Calculated properties

With DFT-r2SCAN, we obtain for tetragonal TaW₄Cr₄ (I4/mmm, tetragonal) (biaxial ε∥ = +1%, (001) plane) an atomic volume of 14.4 A^3/atom.

With HSE06+D3(BJ), we obtain for triclinic C₁₀H₁₈Br₂N₄Te₂Sn (P1̄, triclinic) a computed Eg^dir of 3.580 eV.

Calculations on orthorhombic LiSnNO (Pmmn, orthorhombic) (lattice fixed to that of LiTiNO) with PET-OMAD-S (machine-learned potential) yield a shear modulus (VRH average) of 120.1 GPa, an E_Hill of 304.5 GPa, an isotropic Poisson ratio (VRH) of 0.268, a longitudinal acoustic velocity (polycrystalline average) of 7.247 km s⁻¹, a transverse sound velocity vt of the polycrystalline aggregate of 4.080 km s⁻¹ and a ΘD (elastic) of 650.7 K.

With DFT-PBEsol, we obtain for Mo2RhCo (P4/mmm) an atomic volume of 13.4 A^3/atom.

Calculations on orthorhombic Be₃MoN₃ (Cmcm, orthorhombic) with GAM yield an atomic volume of 10.5 A^3/atom.

With MACE-MPA-0 (machine-learned potential), we obtain for monoclinic FeCu₂ (P2₁/m, monoclinic) ([100], [010] shear strain component = +4.5%) (remark: not the ground state) an energy relative to the unstrained structure of 6.786 meV atom⁻¹ and a tangential stress of 4.019 GPa.

Calculations on calcium metagermanate wollastonite (+2.4% equibiaxial strain in (001), other strain components zero) with DFT-HSE06 yield a computed Eg^dir of 5.279 eV.

With DFT-PBEsol, we obtain for hexagonal Sc₂NbB₆ (P6/mmm, hexagonal) an electronic density of states near the Fermi level (within about 0.2 eV) of 0.181 states/eV per atom.

With DFT-PBEsol, we obtain for MnFeRhGe (F-43m) an incompressibility of 230 GPa.

With DFT-r2SCAN, we obtain for tetragonal Sr₂LaRuO₆ (P4/mmm, tetragonal) (remark: doubtful) an electronic density of states near the Fermi level (within about 0.2 eV) of 0.222 states/eV per atom and a spin polarisation near the Fermi level of -29.88 %.

With mBEEF, we obtain for orthorhombic KAsO₃ (potassium metaarsenate) (Immm, orthorhombic) an effective mass of electrons of 0.60 m₀.

Calculations on monoclinic NbPtS₄ (P2/m, monoclinic) with GFN1-xTB (tight binding) (remark: doubtful: it relaxed to a cell whose proportions differ from the given one's by over 8%) yield an atomic volume of 16.3 A^3/atom.